DFT results

| Formula | Space group | Functional | Remark | Volume [Å³ per atom] |
|---|---|---|---|---|
| MnAg | #221 | DFT-PBEsol | not the ground state | 15.8 |